{"compound": "isolated Mo adatom on Pt(111) covered with 0.25 ML of Cl", "method": "DFT-PBEsol", "remark": "it has partly or wholly broken a bond of the surface; the clean slab's structure differs between functionals; the added element's arrangement is assumed", "distance to the nearest Cl atom (at its lowest site) [Å]": 2.24, "height above the clean surface's outermost atom (at its lowest site) [Å]": 0.26, "Bader charge (at its lowest site) [e]": 1.63, "magnitude of its Hirshfeld spin moment (at its lowest site) [μB]": 0.00}